Cu2RhSe4 (P2/m) by DFT-PBEsol => density of states N(E) averaged over approximately EF ± 0.4 eV 0.386 states/eV per atom
Zr3AlC2 MAX phase (P63/mmc), Ge substituting for C, 1 in 12 by MACE-MPA-0 (machine-learned potential) => energy of substitution 2.45 eV
PtAs (P-3m1), neutral As vacancy, 36-atom cell by DFT-r2SCAN => average nearest-neighbor outward relaxation at the defect site -0.681 Å, largest displacement magnitude among host-lattice atoms 1.217 Å
(100)-oriented NaAlSe2 surface (I4/mcm), 15.1 Å thick by r²SCAN+D3(BJ)-ATM => E_vac − E_VBM 6.40 eV
In3PAsSb (P-4m2), neutral In vacancy (next to 2 As and 2 P), 24-atom cell by DFT-r2SCAN => average nearest-neighbor outward relaxation at the defect site -0.151 Å, largest displacement magnitude among host-lattice atoms 0.261 Å
ThCoSb (F-43m) by TASK => computed widest band gap in the vicinity of the Fermi level 0.889 eV, computed HOMO-LUMO gap 0.889 eV
Pt2Ni3Cu2Al7 (Amm2) by DFT-PBEsol => crystallographic density Dx 8.145 g cm⁻³, average nearest-neighbour interatomic distance 2.527 Å, unit cell dimension a 3.084 Å, unit cell dimension b 4.088 Å, c-axis length 28.53 Å, mean interatomic distance between platinum and its 8 nearest neighbouring atoms 2.586 Å
CdCoOS, (100) slab, approximately 11 Å thick, indexed in the ordered unit cell, with Zn on the outermost Cd sites by DFT-r2SCAN (remark: doubtful: the cells may differ in a second way, such as a distortion that only some of them made, so their differences needn't come from the stated change) => density of states N(E) averaged over approximately EF ± 0.2 eV 0.235 states/eV per atom, near-EF spin polarization -46.94 %, maximum site-projected spin moment 2.463 Bohr magnetons
(11-20)-oriented Mg2Zn3S2Te3 surface (R3m), 4.2 Å thick by DFT-HSE06 => CBM depth below vacuum 2.80 eV
TaNiSi (R-3m) by DFT-PBEsol => lowest ω_opt(Γ) (< 0 if imaginary) 81.04 cm⁻¹
Fe3B4 (Immm), substitutional gallium impurity at the boron site (Ga_B) (9-fold site), 1/20 substitution by DFT-r2SCAN => energy of substitution 2.57 eV
(100)-oriented YScCr2O8 surface (I-4m2), 3.5 Å thick by DFT-PBEsol => electron work function 4.61 eV
Zn2SnSiN4 (Pmn21) by MACE-MPA-0 (machine-learned potential) => ΔEf -0.42 eV atom⁻¹
Fe5PtPd2Ni2 (P4mm), substitutional cobalt impurity at the iron site (Co_Fe) (next to 4 Fe, 4 Ni and 4 Pd), with 20% cobalt by DFT-r2SCAN => density of states N(E) averaged over approximately EF ± 0.4 eV 0.702 states/eV per atom, near-EF spin polarization -60.62 %, total magnetization of the cell 16.26 Bohr magnetons, maximum site-projected spin moment 3.106 Bohr magnetons
(110)-oriented Ca5Mg4Y surface (P4/mmm), 10.9 Å thick by DFT-HSE06 => electron work function 3.01 eV
ZnCd3Se8 (R-3) by MACE-MPA-0 (machine-learned potential) => ΔEf -0.35 eV atom⁻¹
HgTe (P3221) by DFT-PBEsol => computed widest band gap in the vicinity of the Fermi level 0.396 eV, computed HOMO-LUMO gap 0.396 eV; vs measured: HgTe (zincblende, F-43m): band gap = 0.0 eV (298 K, zero-gap, direct)
(010)-oriented WIrRh surface (P21/m), 8.7 Å thick by mBEEF => computed band gap 0.00 eV
Zn3Tl2Se6 (R3) by PET-OMat-S+D3(BJ) (machine-learned potential) => incompressibility 40 GPa
Zr2Ta3Ir (P63/mmc), neutral vacant zirconium site (Va_Zr), 36-site supercell by DFT-r2SCAN (remark: doubtful: the average over energy may be far from the value at the Fermi level itself, and can even change the other way) => density of states N(E) averaged over approximately EF ± 0.4 eV 0.800 states/eV per atom
MoNi2Al (P4/mmm), substitutional manganese impurity at the molybdenum site (Mn_Mo), 1/8 substitution by DFT-PBEsol => density of states N(E) averaged over approximately EF ± 0.4 eV 0.753 states/eV per atom, near-EF spin polarization -3.20 %, total magnetization of the cell 2.836 Bohr magnetons, maximum site-projected spin moment 2.678 Bohr magnetons
RuPdGaAl (Pmmm), neutral Ru-on-Pd antisite, 32-atom cell, from the pure elements by DFT-r2SCAN => formation enthalpy 0.08 eV
(11-20)-oriented InCuGa2O4 surface (P-6m2), 7.5 Å thick by MS2 (remark: doubtful: it includes the strain energy of another functional's geometry) => E_surf 1.35 J/m2
Sc3Pt2Ga (Immm) by DFT-r2SCAN => unit cell dimension a 3.525 Å, unit cell dimension b 4.358 Å, c-axis length 14.66 Å, crystallographic density Dx 8.769 g cm⁻³, average nearest-neighbour interatomic distance 2.718 Å, mean interatomic distance between gallium and its 12 nearest neighbouring atoms 2.971 Å
AgCuTl2Cl6 (I4/mmm), substitutional gallium impurity at the thallium site (Ga_Tl), 1/8 substitution by rMS-RPBEl => density of states N(E) averaged over approximately EF ± 0.4 eV 0.242 states/eV per atom
Ga7AlN6P2 (P3m1), neutral vacant phosphorus site (Va_P) (next to 4 Ga), 48-site supercell by HISS => density of states N(E) averaged over approximately EF ± 0.4 eV 0.077 states/eV per atom
(10-10)-oriented AuGa surface (P63/mmc), 10.0 Å thick by DFT-PBEsol => E_surf 0.84 J/m2
WC-type ZrSe (P-6m2), (11-20) surface, 15.9 Å film by DFT-HSE06 (remark: doubtful: it includes the strain energy of another functional's geometry) => E_surf 1.59 J/m2
ZrTi2GeO8 (C222), neutral Ti-on-Zr antisite, 72-atom cell by RS-DDH => computed widest band gap in the vicinity of the Fermi level 4.429 eV, computed HOMO-LUMO gap 4.429 eV
α-P3N5 (C2/c), substitutional oxygen impurity at the nitrogen site (O_N) (site 2 of 3), 1/20 substitution by DFT-HSE06 => unit cell dimension a 8.172 Å, unit cell dimension b 5.893 Å, c-axis length 9.092 Å, avg. dopant–NN distance (2 neighbors) 1.645 Å, change in average atomic volume 0.759 %
Ag2TcI6 (R-3), neutral interstitial lithium atom (Li_i), 36-atom supercell, referenced to the pure elements by MACE-MPA-0 (machine-learned potential) (remark: doubtful: it includes the strain energy of another functional's geometry) => formation enthalpy -1.56 eV
TiSnS3Se (Pm) by mTASK => effective mass of electrons 1.16 m0